a free-standing (111) film of 10 cation layers cut from polar orthorhombic (Pca21) Hf0.5Zr0.5O2 (polar axis c, Hf and Zr in alternate planes, with 1 × (OH⁻ added on the positive face and H⁺ added on the negative face) per 45 Å² cell) was studied in r²SCAN+rVV10 (remark: not checked against measurements), where its mean nearest-neighbor cation–anion distance in cation layer 1 from the polarization's positive face equals 2.140 Å, its mean nearest-neighbor cation–anion distance in cation layer 2 from the polarization's positive face equals 2.139 Å, its mean nearest-neighbor cation–anion distance in cation layer 3 from the polarization's positive face equals 2.140 Å, its mean nearest-neighbor cation–anion distance in cation layer 4 from the polarization's positive face equals 2.140 Å, its mean nearest-neighbor cation–anion distance in cation layer 5 from the polarization's positive face equals 2.140 Å and its mean nearest-neighbor cation–anion distance in cation layer 6 from the polarization's positive face equals 2.140 Å.